Computed values

Calculations on an O atom (bonded to 2 Ga and 1 Zn; 2.87 Å from the defect) at interstitial H (charge -1; as a hydroxyl; nearest metals Zn at 2.3 Å, Ga at 2.4 Å, Ga at 2.5 Å, Ga at 2.7 Å and Ga at 2.8 Å) in amorphous ternary oxide containing gallium and zinc in a mole ratio of 2 to 1 with HSE06 on r²SCAN geometries (remark: such values missed their lab check; a learned potential made the glass; metals trap two of the electrons; includes a lasting rearrangement of the glass) yield an electric quadrupole coupling constant C_Q of the O-17 nucleus of 5.21 MHz.
With LAK on r²SCAN geometries, we obtain for an O atom (bonded to 2 In and 2 Ga; 3.97 Å from the defect) at an O vacancy (charge 0; the missing O was bonded to 1 In and 2 Ga; nearest metals Ga at 1.5 Å, In at 2.1 Å, Ga at 2.1 Å, In at 3.0 Å and In at 3.5 Å) in amorphous ternary oxide containing indium and gallium in a mole ratio of 2 to 1 (remark: such values missed their lab check; a learned potential made the glass; the sign means little, as η is near 1) an electric quadrupole coupling constant C_Q of the O-17 nucleus of 1.59 MHz.
With LAK on r²SCAN geometries, we obtain for an O atom (bonded to 2 In and 2 Zn; 2.61 Å from the defect) at an O vacancy holding one H (charge +1; as H on metal; the missing O was bonded to 1 In and 2 Zn; nearest metals Zn at 1.9 Å, Zn at 1.9 Å, In at 2.8 Å, Ga at 3.2 Å and Ga at 3.4 Å) in a-In–Ga–Zn–O with cation ratio In:Ga:Zn = 1:1:2 (remark: such values missed their lab check; a learned potential made the glass) an electric quadrupole coupling constant C_Q of the O-17 nucleus of 2.01 MHz.
With LAK on r²SCAN geometries, we obtain for an O atom (bonded to 3 Ga; 3.06 Å from the defect) at interstitial H (charge -1; as H on metal; nearest metals Ga at 1.6 Å, Ga at 1.9 Å, Ga at 2.9 Å, Ga at 3.0 Å and Ga at 3.4 Å) in amorphous Ga2O3 (remark: such values missed their lab check; a learned potential made the glass; usually not the lowest form at this charge; includes a lasting rearrangement of the glass) an electric quadrupole coupling constant C_Q of the O-17 nucleus of 5.44 MHz.